Computed values

## BaB₂SiO₆ [R3̄, #148]
vdW-DF-cx results
remark: doubtful: it includes the strain energy of another functional's geometry
formation enthalpy: -2.91 eV atom⁻¹

## WTi2TaC4 [R3m]
optB88-vdW results
remark: doubtful: it includes the strain energy of another functional's geometry
formation enthalpy: -0.66 eV atom⁻¹

## Sb4Se4ICl3 [Cm]
rVV10 results
formation enthalpy: -0.58 eV atom⁻¹

## VFe₄AlPb₂ [R3̄m, #166]
HSE06 results
remark: doubtful: it includes the strain energy of another functional's geometry
formation enthalpy: 0.88 eV atom⁻¹

## Y₄Zr₄Pb₃Sb [I4mm, #107]
r2SCAN results
formation enthalpy: -0.68 eV atom⁻¹

## Cu₂AgB [R3m, #160]
PBEsol results
formation enthalpy: 0.39 eV atom⁻¹

## BaSrZn4 [P6/mmm]
WC results
remark: doubtful: it includes the strain energy of another functional's geometry
formation enthalpy: -0.19 eV atom⁻¹

## Au₄InSn₃ [Pmm2, #25]
WC results
remark: doubtful: it includes the strain energy of another functional's geometry
formation enthalpy: -0.24 eV atom⁻¹

## SrRu₂P₂ [I4/mmm, #139]
LAK results
remark: doubtful: it includes the strain energy of another functional's geometry
formation enthalpy: -1.00 eV atom⁻¹

## Nb6AlGa [Pm-3]
r2SCAN results
formation enthalpy: -0.24 eV atom⁻¹

## Zn₂Ni₃As [R3̄m, #166]
SCAN results
remark: doubtful: it includes the strain energy of another functional's geometry
formation enthalpy: -0.18 eV atom⁻¹

## ZnInAlSe₂S₂ [C2, #5]
r2SCAN results
formation enthalpy: -0.95 eV atom⁻¹

## KRb2P [Fm-3m]
optPBE-vdW results
formation enthalpy: -0.21 eV atom⁻¹

## SrSnS₂ [R3̄m, #166]
r2SCAN results
formation enthalpy: -1.39 eV atom⁻¹

## Sm₂SbO₂ [I4/mmm, #139]
r2SCAN results
formation enthalpy: -2.62 eV atom⁻¹

## Ti2SiC [R3m]
RPA@r2SCAN results
formation enthalpy: -0.75 eV atom⁻¹

## Zr3Ga [P63/mmc]
r2SCAN+rVV10 results
formation enthalpy: -0.35 eV atom⁻¹

## LiRhF₄ [Cmmm, #65]
rVV10 results
formation enthalpy: -2.15 eV atom⁻¹

## HgPbSe₂ [Pmc2₁, #26]
r2SCAN results
formation enthalpy: -0.36 eV atom⁻¹

## HfSnO4 [I41/amd]
PBEsol results
formation enthalpy: -2.46 eV atom⁻¹

## ZnGa6SnN8 [P-42m]
r2SCAN results
formation enthalpy: -0.46 eV atom⁻¹

## La₂Co₂AlSi [P4mm, #99]
PBEsol results
formation enthalpy: -0.53 eV atom⁻¹

## MgCdZnTe3 [R3m]
SevenNet-l3i5+D3(BJ) (machine-learned potential) results
formation enthalpy: -0.51 eV atom⁻¹

## ordered In₀.₈Ga₀.₂As₀.₆Sb₀.₄ [R3m, #160]
r2SCAN+rVV10 results
formation enthalpy: -0.24 eV atom⁻¹